First-principles data

Task: estimate the PBE+D3(BJ) result for Sn3Si5 (P-43m) (at p = 2 GPa) (remark: doubtful).
Answer: mean electron mass 0.18 electron masses

As measured, unstrained AlSb (F-43m) has an electron mass of 0.3 m_e (optical).
Q: What does optB88-vdW give for wurtzite AlSb (+2.25% (0001) biaxial strain)?
A: The mean electron mass is 0.14 electron masses.

Task: estimate the DFT (PBE) result for Sc3InN4 (Cmmm) ((001)-plane biaxial strain: +2.4%, cell clamped out of plane).
Answer: mean electron mass 0.31 electron masses

Task: estimate the DFT (PBE) result for Na2HgI4 (I-4).
Answer: mean electron mass 0.53 electron masses

Task: estimate the DFT (PBE) result for SiGe (Pmm2) (+1.5% (001) biaxial strain).
Answer: mean electron mass 0.11 electron masses

Q: What does r2SCAN+rVV10 give for WMoS4 (R3m) (+2.4% (0001) biaxial strain)?
A: The mean electron mass is 0.60 electron masses.

Q: What does r2SCAN meta-GGA give for CsCu2I3 (Cmcm)?
A: The mean electron mass is 0.28 electron masses.

Task: estimate the DFT (PBEsol) result for Mg2CdZn5Se8 (R3m) (-2% (0001) biaxial strain).
Answer: mean electron mass 0.11 electron masses

Task: estimate the r2SCAN meta-GGA result for Na6AsPO8 (P23) (at p = 5 GPa).
Answer: mean electron mass 0.48 electron masses

Task: estimate the r2SCAN meta-GGA result for an atomically thin sheet of Ga4SeS3.
Answer: mean electron mass 0.23 electron masses

Task: estimate the DFT (PBE) result for Pb2HfTiO6 (P4mm) (remark: doubtful).
Answer: mean electron mass 1.03 electron masses

Task: estimate the DFT-LDA result for BaHI (P4/nmm) (+3.38% shear strain between [100] and [001]).
Answer: mean electron mass 0.45 electron masses

Q: What does DFT (PBEsol) give for M'-type YTaO4 (-0.5% (100) biaxial strain)?
A: The mean electron mass is 1.65 electron masses.

Experiment gives SiO2 (amorphous) an electron mass of 0.5 m_e (film, tunnelling effective mass, thermally grown thin oxide, Fowler-Nordheim tunnelling).
Q: What does DFT (PBEsol) give for SiO2 (C222_1)?
A: The mean electron mass is 0.55 electron masses.

Task: estimate the DFT (PBEsol) result for LuH3O3 (P6_3) (-3% (11-20) biaxial strain).
Answer: mean electron mass 0.48 electron masses

Task: estimate the revPBE+D3 result for Sn3GeO8 (Pmmm) (shear strain of +2.25% between the [001] and [010] directions).
Answer: mean electron mass 0.23 electron masses